r2SCAN predicts that Cu₅HfSc₄ in P4/mmm has a cell volume per atom of 17 Å^3/atom. r2SCAN gives V2WZn in P4/mmm a cell volume per atom of 14 Å^3/atom. r²SCAN+U+rVV10 predicts that NH₁₀Fe₃S₂O₁₄ in C2 has a cell volume per atom of 9 Å^3/atom. r2SCAN gives Sr2Cu4GaSn3 in P-4m2 a cell volume per atom of 21 Å^3/atom. r²SCAN+U gives PuInBr₄ in C2/c a cell volume per atom of 38 Å^3/atom. r2SCAN gives Zn₂Y₂Ca in Cmcm a cell volume per atom of 25 Å^3/atom. r2SCAN gives AlGaCuTi in Pmmm a cell volume per atom of 14 Å^3/atom. r2SCAN gives AuPd₄Se₈ in F4̄3m a cell volume per atom of 23 Å^3/atom.